First-principles data

At the HISS level, a N interstitial in monoclinic HfO2 (P21/c, No. 14) (net spin 0 μB at charge +1 and 1 μB at charge 0, in a metastable form at charge 0) (remark: depends on the cell's size; from an extrapolated curve; such values missed their lab check) shows a reorganization energy in charge state 0, from the optimized geometry of charge state +1 of 0.82 eV and a Huang-Rhys parameter for charge state 0, from the relaxed geometry of charge state +1 of 21.